{"compound": "NiCu2Sn4", "space_group": "R-3m", "system": "(10-11) surface, 10.8 Å film", "method": "DFT-LDA", "density of states within about 0.2 eV of the Fermi level [states/eV per atom]": 0.418}
{"compound": "TiTaNb3", "space_group": "C2/m", "method": "GGA-PBEsol", "density of states within about 0.2 eV of the Fermi level [states/eV per atom]": 1.522, "shear modulus (Hill average) [GPa]": 40.87, "Young's modulus (Hill average) [GPa]": 113.6, "Poisson's ratio (Hill average)": 0.390, "longitudinal speed of sound in a polycrystal [km/s]": 4.824, "transverse speed of sound in a polycrystal [km/s]": 2.050}
{"compound": "YbNi2Si2 (100)", "space_group": "I4/mmm", "system": "7.8 Å thick film", "method": "GGA-PBEsol", "remark": "doubtful", "density of states within about 0.2 eV of the Fermi level [states/eV per atom]": 1.721}
{"compound": "Ag4Cu", "system": "(0001) film, about 11 Å thick ({111} on the underlying cubic axes)", "method": "PBEsol+D3", "density of states within about 0.2 eV of the Fermi level [states/eV per atom]": 0.281}
{"compound": "FeIr2Ni8 (110)", "space_group": "C2/m", "system": "3.4 Å thick film", "method": "HSE", "density of states within about 0.2 eV of the Fermi level [states/eV per atom]": 0.242, "spin polarisation near the Fermi level [%]": -7.14, "largest spin moment on one atom [μB]": 3.320}
{"compound": "Fe7Ni2", "system": "(0001) film, about 7 Å thick ({111} on the underlying cubic axes), with Ru for the outermost Fe", "method": "r²SCAN", "density of states within about 0.2 eV of the Fermi level [states/eV per atom]": 0.685, "spin polarisation near the Fermi level [%]": -48.69, "largest spin moment on one atom [μB]": 3.046}
{"compound": "PdAu8 (110)", "space_group": "I4/mmm", "system": "12.2 Å thick film", "method": "GGA-PBEsol", "remark": "doubtful", "density of states within about 0.2 eV of the Fermi level [states/eV per atom]": 0.264}
{"compound": "LiLaGe2 (001)", "space_group": "Pnma", "system": "21.5 Å thick film", "method": "r²SCAN", "density of states within about 0.2 eV of the Fermi level [states/eV per atom]": 0.232}
{"compound": "ScMo2Al4 (101)", "space_group": "I4/mmm", "system": "12.3 Å thick film", "method": "DFT-LDA", "density of states within about 0.2 eV of the Fermi level [states/eV per atom]": 0.532}
{"compound": "SrPd4Si4", "space_group": "I4/m", "method": "GGA-PBEsol", "density of states within about 0.2 eV of the Fermi level [states/eV per atom]": 0.226, "shear modulus (Hill average) [GPa]": 41.85, "Young's modulus (Hill average) [GPa]": 112.5, "elastic constant C11 [GPa]": 161.9, "elastic constant C12 [GPa]": 116.9, "elastic constant C13 [GPa]": 62.68}
{"compound": "ZrAuGa (11-20)", "space_group": "P63mc", "system": "4.4 Å thick film", "method": "r2SCAN+SOC", "remark": "doubtful", "density of states within about 0.2 eV of the Fermi level [states/eV per atom]": 0.797}
{"compound": "Si2C (disilicon carbide)", "space_group": "I-4m2", "system": "(100) face, 9.7 Å thick film", "method": "DFT-LDA", "density of states within about 0.2 eV of the Fermi level [states/eV per atom]": 0.153}
{"compound": "Ir2Pt", "system": "thin (010)-oriented layer, ~12 Å thick", "method": "vdW-DF-cx", "density of states within about 0.2 eV of the Fermi level [states/eV per atom]": 1.103}
{"compound": "V5Cr4Ni (110)", "space_group": "P4/mmm", "system": "8.2 Å thick film", "method": "r²SCAN", "density of states within about 0.2 eV of the Fermi level [states/eV per atom]": 1.012}
{"compound": "In2BiTe", "space_group": "Cmcm", "method": "r2SCAN+SOC", "density of states within about 0.2 eV of the Fermi level [states/eV per atom]": 0.304}
{"compound": "Fe3Co2 (110)", "space_group": "P4/mmm", "system": "4.0 Å thick film", "method": "GGA-PBEsol", "density of states within about 0.2 eV of the Fermi level [states/eV per atom]": 0.947, "largest spin moment on one atom [μB]": 2.827}
{"compound": "TaSnPtS6", "space_group": "Cm", "system": "ultrathin sheet, 2-layer", "method": "SOGGA", "density of states within about 0.2 eV of the Fermi level [states/eV per atom]": 0.403}
{"compound": "MnCoSn4 (100)", "space_group": "I422", "system": "9.6 Å thick film", "method": "HSE", "density of states within about 0.2 eV of the Fermi level [states/eV per atom]": 0.373, "spin polarisation near the Fermi level [%]": -14.93, "largest spin moment on one atom [μB]": 4.100}
{"compound": "WNi2 (110)", "space_group": "Immm", "system": "4.2 Å thick film", "method": "GGA-PBEsol", "density of states within about 0.2 eV of the Fermi level [states/eV per atom]": 1.017}
{"compound": "AuAl", "space_group": "P4/nmm", "method": "r²SCAN", "density of states within about 0.2 eV of the Fermi level [states/eV per atom]": 0.265, "mean Fermi velocity [10⁵ m/s]": 8.458}
{"compound": "TaNb2C3 (100)", "space_group": "P4/nmm", "system": "9.4 Å thick film", "method": "r²SCAN", "density of states within about 0.2 eV of the Fermi level [states/eV per atom]": 0.319}
{"compound": "FeB-type zirconium monogermanide", "method": "DFT-LDA", "density of states within about 0.2 eV of the Fermi level [states/eV per atom]": 0.247}
{"compound": "MnFe", "space_group": "P-3m1", "system": "(10-10) surface, 4.2 Å film", "method": "PBEsol+SOC", "remark": "doubtful", "density of states within about 0.2 eV of the Fermi level [states/eV per atom]": 1.262, "largest spin moment on one atom [μB]": 2.060, "largest orbital moment on one atom, in size [μB]": 0.056}
{"compound": "Ti2Ni (001)", "space_group": "I4/mmm", "system": "14.4 Å thick film", "method": "PBEsol+SOC", "density of states within about 0.2 eV of the Fermi level [states/eV per atom]": 1.139, "largest spin moment on one atom [μB]": 0.987, "largest orbital moment on one atom, in size [μB]": 0.009}
{"compound": "Rh4Ni (101)", "space_group": "I4/m", "system": "9.4 Å thick film", "method": "HSE", "density of states within about 0.2 eV of the Fermi level [states/eV per atom]": 0.908}
{"compound": "Mg4IrCu2", "system": "thin (0001)-oriented layer, approximately 14 Å thick, indexed in the unit cell of the ordered structure", "method": "r²SCAN", "density of states within about 0.2 eV of the Fermi level [states/eV per atom]": 0.539}
{"compound": "CrGe2 (001)", "space_group": "Pnma", "system": "12.3 Å thick film", "method": "DFT-LDA", "density of states within about 0.2 eV of the Fermi level [states/eV per atom]": 0.524, "spin polarisation near the Fermi level [%]": -4.88, "largest spin moment on one atom [μB]": 3.227}
{"compound": "TaO", "space_group": "Pm-3m", "system": "(110) surface, 15.8 Å film", "method": "AM05", "density of states within about 0.2 eV of the Fermi level [states/eV per atom]": 0.442}
{"compound": "Mg3ZrCu4 (10-10)", "space_group": "R-3m", "system": "6.4 Å thick film", "method": "r²SCAN", "density of states within about 0.2 eV of the Fermi level [states/eV per atom]": 0.503}
{"compound": "full-Heusler HfNi2Sn", "space_group": "Fm-3m", "system": "(110) surface, 6.6 Å film", "method": "r²SCAN", "density of states within about 0.2 eV of the Fermi level [states/eV per atom]": 0.720}
{"compound": "RhPt5 (100)", "space_group": "Cmmm", "system": "9.7 Å thick film", "method": "r²SCAN", "density of states within about 0.2 eV of the Fermi level [states/eV per atom]": 1.746}
{"compound": "CaYPt2 (010)", "space_group": "Amm2", "system": "9.6 Å thick film", "method": "r²SCAN", "density of states within about 0.2 eV of the Fermi level [states/eV per atom]": 0.528}